{"formula": "cubic Ni", "sg": "Fm-3m", "case": "(Nb_{Ni} + V_{Ni}) complex, in the lowest form on its migration path", "xc": "DFT-PBEsol", "remark": "the same calculation in RPBE missed its lab check", "trace of the relaxation volume tensor [Å3]": 1.8}
{"formula": "orthorhombic HfO2", "sg": "Pca21", "case": "(O_{i} + O_{i}) complex, charge -1, spin 1/2, about C1 symmetry, nucleus: Hf with 9 O at 2.03 to 2.85 Å, 2.08 Å from the atom with the most spin", "xc": "PBEsol on HSE06 geometries", "remark": "this charge is never the stable one; the electron may be partly the host's own; the isotropic part lacks core polarization", "A_iso(¹⁷⁷Hf) [MHz]": -19.9, "dipolar ¹⁷⁷Hf hyperfine coupling constant T (A∥ = a_iso + 2T) [MHz]": 0.87}